Calculated properties

orthorhombic TaIr intermetallic [Pmma, No. 51] was studied in BLYP, where its density of states within about 0.4 eV of the Fermi energy equals 0.772 states/eV per atom. Within r²SCAN, Sn substituting for Si (9-fold site) in BaRh6Si4 [P-6m2] (8.33% Sn) is found to have a density of states within about 0.4 eV of the Fermi energy of 0.354 states/eV per atom. the (100) orthorhombic Mg2ZnS2Se surface [Cmc21, No. 36] (slab thickness = 6.0 Å) was studied in TM, where its EA equals 2.8 eV. The (100) surface of AuAg4In [C2/m] (13.0 Å film) was studied in r²SCAN, where its density of states within about 0.2 eV of the Fermi energy equals 0.265 states/eV per atom. Within r2SCAN+rVV10, a (110) slab of cubic NiCuAl2 intermetallic [Fm-3m, No. 225] (slab thickness = 10.3 Å) is found to have an E_vac − EF of 4.8 eV. Within r²SCAN, a (11-20) slab of trigonal Sc2AuGa3 intermetallic [P3m1, No. 156] (slab thickness = 6.5 Å) is found to have an E_vac − EF of 4.3 eV. Within HSE06, a neutral H interstitial in NaAg2BiBr6 [R3] (30-atom cell, from the pure elements) (remark: doubtful: it includes the strain energy of another functional's geometry) is found to have a formation enthalpy of 2.5 eV. ZrPd8 [Immm] was studied in HSE06, where its calculated electronic band gap equals 0.0 eV. A (101) slab of tetragonal CoIn2 intermetallic [I4/mcm, No. 140] (slab thickness = 10.5 Å) was studied in TASK, where its calculated electronic band gap equals 0.0 eV. Within PET-OMat-S (machine-learned potential), hexagonal calcium gold indium germanide Ca3AuIn3Ge2 [P-62m, No. 189] is found to have an enthalpy of formation of -0.6 eV per atom. Within MACE-MPA-0 (machine-learned potential), tetragonal PtNiRu2 intermetallic [P4mm, No. 99] is found to have an average volume per atom of 14 Å3/atom. Rb substituting for Ba in BaY2O4 [Fd-3m] (1 in 8) was studied in r²SCAN, where its cell length a equals 9.968 Å, its mean dopant-site bond length (CN = 4) equals 2.606 Å and its ΔV_atom/V_atom equals 0.344 %. Within DD-PBE0, cubic SiN2 [Pa-3, No. 205] is found to have a calculated widest gap in the density of states around EF of 6.846 eV and a calculated energy of the lowest unoccupied state relative to the highest occupied state of 6.846 eV. Within HSE06, tetragonal Mo2RhAl intermetallic [P4/mmm, No. 123] is found to have a density of states within about 0.4 eV of the Fermi energy of 0.440 states/eV per atom. Within LAK, a neutral vacant W site (next to 4 Ta, 1 V and 9 W) in tetragonal TaVW4 intermetallic [P4/mmm, No. 123] (24-site supercell) is found to have a density of states within about 0.4 eV of the Fermi energy of 0.610 states/eV per atom. A Li atom occupying a Mn lattice site in tetragonal cesium manganese arsenide CsMnAs [P4/nmm, No. 129] (substituted fraction x = 1/8) was studied in SOGGA11 (remark: doubtful: the cell's symmetry or starting geometry may have kept it from a lower structure), where its density of states within about 0.4 eV of the Fermi energy equals 0.518 states/eV per atom, its DOS spin polarization near EF equals 13.76 % and its net μ_spin per cell equals 3.893 μB. rhombohedral La2Pd intermetallic [R-3m, No. 166] was studied in PBEsol, where its cell length a equals 4.392 Å, its lattice constant c equals 15.98 Å, its density equals 7.168 g/cm^3, its average nearest-neighbour interatomic distance equals 2.924 Å and its mean interatomic distance between palladium and its 6 nearest neighbouring atoms equals 2.924 Å. the (100) orthorhombic Cd2HgSSe2 surface [Cmc21, No. 36] (slab thickness = 12.8 Å) was studied in HSE06, where its E_vac − E_VBM equals 6.2 eV. Within r²SCAN, monoclinic Ir4Rh2Co2Al7Ga [Cm, No. 8] (middle dopant–dopant configuration) (remark: doubtful) is found to have a density of states within about 0.4 eV of the Fermi energy of 0.365 states/eV per atom. The (010) surface of Sc2CuGe2 [C2/m] (4.0 Å film) was studied in vdW-DF3-opt1, where its E_vac − EF equals 4.0 eV. Within r²SCAN, monoclinic Sc2AsTe [C2/m, No. 12] is found to have a density of states within about 0.4 eV of the Fermi energy of 0.464 states/eV per atom. the (11-20) rhombohedral nickel fluoride NiF3 surface [R-3, No. 148] (slab thickness = 12.0 Å) was studied in HSE06, where its max. atomic spin moment ms equals 0.949 μB. Within PBEsol+DMFT, a neutral Ni vacancy in Co7Ni2 [P-31m] (27-atom cell) is found to have a long-time d-shell moment in the paramagnet (maximum over sites) of 1.160 μB and a largest instantaneous d-shell magnetic moment of 1.718 μB. Within MACE-MPA-0 (machine-learned potential), a neutral vacant As site (site 3 of 5) in rhombohedral GaAl6P2As5 [R3m, No. 160] (pure-element reservoirs, 42-atom supercell) is found to have a formation enthalpy of 3.3 eV.